Simulation summary

formula	system	functional	remark	result
reconstructed bare m-HfO2 (001), with O swapped for 2 Br at 0.9 nm⁻²	recoil ejection of Hf from the surface, kick along the outward normal to the Hf atom, which has 5 Hf-O and 1 Hf-Br bonds to the surface and lies 1.92 Å below the highest atom, 1.06 nm² cell at 0 K, one trajectory after a recoil of 14.96 eV, the departing fragment being the kicked atoms with any ligands that hung on them, less any that have broken away	r2SCAN molecular dynamics	may be off, as the trajectory didn't conserve energy well	M_frag (atomic spheres) at 132.54 fs 0.00 μB; M_frag (atomic spheres) at 175.61 fs 0.00 μB; M_frag (atomic spheres) at 230.59 fs 0.00 μB; M_frag (atomic spheres) at 283.27 fs 0.00 μB; M_frag (atomic spheres) at 346.27 fs 0.00 μB
(100)-oriented Si (2×1 reconstruction, starting termination of one H per dimer atom, subsequent HF uptake of 3.4 nm⁻²)	recoil ejection of F from the surface, kick along the outward normal to the F atom, which has 1 F-Si bond to the surface and is outermost, 1.18 nm² cell at 0 K, one trajectory after a recoil of 5.929 eV, the departing fragment being the kicked atoms with any ligands that hung on them, less any that have broken away	r2SCAN molecular dynamics	may be off, as the trajectory didn't conserve energy well	M_frag (atomic spheres) at 7.23 fs 0.00 μB; M_frag (atomic spheres) at 15.85 fs 0.00 μB; M_frag (atomic spheres) at 29.35 fs 0.00 μB; M_frag (atomic spheres) at 113.35 fs 0.05 μB